Task: estimate the r2SCAN with half a core hole result for an O atom (neighbours Ga at 1.85 Å (which has 4 O), In at 2.11 Å (5 O), In at 2.13 Å (5 O); 2.42 Å from the defect) at an O vacancy (charge +2; the missing O was bonded to 1 In, 1 Ga and 2 Zn; nearest metals Ga at 2.2 Å, In at 2.4 Å, Zn at 2.7 Å, Zn at 2.9 Å and Ga at 3.3 Å) in amorphous InGaZnO4 generated with a cooling rate of 270 K/ps (1 eV broadening, energy scale calibrated to ZnO's measured peak) (remark: not checked against measurements; a learned potential made the glass).
Answer: cross section at the 1st of 3 maxima in the O K-edge NEXAFS spectrum 0.93 Mb, O K-edge XAS peak cross-section (peak 2 of 3) 1.07 Mb and maximum cross-section of the 3rd of 3 peaks in the O K-edge absorption spectrum 0.40 Mb

Q: What does LAK with a full core hole on r2SCAN geometries give for an O atom (of a hydroxyl; neighbours Ga at 1.88 Å (which has 5 O), Zn at 2.12 Å (4 O); H at 0.970 Å; 0.97 Å from the defect) at interstitial H (charge +1; as a hydroxyl; nearest metals Ga at 2.4 Å, Zn at 2.7 Å, Ga at 2.8 Å, Zn at 2.8 Å and Ga at 3.4 Å) in non-crystalline Ga-Zn oxide of metal composition Ga:Zn = 1:1 (1 eV broadening, energy scale calibrated to ZnO's measured peak) (remark: not checked against measurements; a learned potential made the glass)?
A: The cross section at the 1st of 2 maxima in the O K-edge NEXAFS spectrum is 1.55 Mb and the O K-edge XAS peak cross-section (peak 2 of 2) is 0.73 Mb.